[PBEsol] La2RhPdGe4 (Amm2, no. 38): Debye temperature derived from elastic moduli = 286.2 K
[PBEsol] SrNi4O8 (R-3m) (remark: doubtful: the cell is unstable against strain in DFT): elastic stiffness coefficient c11 = 143.5 GPa, elastic stiffness coefficient c12 = 159.8 GPa, elastic stiffness coefficient c13 = 37.80 GPa, elastic stiffness coefficient c33 = 117.8 GPa, elastic stiffness coefficient c44 = 6.88 GPa
[r2SCAN] Ca2Pt4GaSi3 (C222): electronic density of states near the Fermi level (within about 0.4 eV) = 0.460 states/eV per atom
[r2SCAN+D3(BJ)-ATM] Sr2PdIn2Sn4 (101) (I4/mmm, no. 139), thickness t = 5.7 Å: E_vac − E_F = 3.2 eV
[LDA] Nb2VS6 (Cm, no. 8): electronic density of states near the Fermi level (within about 0.4 eV) = 0.759 states/eV per atom, largest atomic spin magnetic moment = 0.000 Bohr magnetons
[r2SCAN] Bi2InSbTe6 (010) (Imm2, no. 44), thickness t = 6.3 Å: electronic density of states near the Fermi level (within about 0.2 eV) = 0.300 states/eV per atom
[HSE06] Sc3ZnGa2 (P4/mmm, no. 123), substitutional Hg impurity at the Ga site (Hg(Ga)), 1 of 8 replaced: electronic density of states near the Fermi level (within about 0.4 eV) = 0.426 states/eV per atom
[r2SCAN] ZrTi2Pd3GeSi2 (Cm, no. 8): average volume per atom = 18 Å³ per atom
[r2SCAN+SOC] NbW3Mo2 (P4/mmm), (101) surface, 12.0 Å film (remark: doubtful: it includes the strain energy of another functional's geometry): surface energy σ = 3.6 J/m^2
[PBEsol] La6NSe3S2 (010) (C2/m, no. 12), thickness t = 18.4 Å: calculated VBM–CBM gap = 0.0 eV
[HSEsol+SOC] MgScNi, (001)-oriented film, slab thickness of about 8 Å, indexed in the ordered cell, Mg atoms nearest the surface replaced with In: calculated VBM–CBM gap = 0.0 eV
[HSE06] In2AlAs3 (P6_3mc, no. 186), substitutional Sn impurity at the In site (Sn(In)) (site 1 of 2), 1 of 16 replaced (remark: doubtful): calculated max. energy gap near E_F = 0.661 eV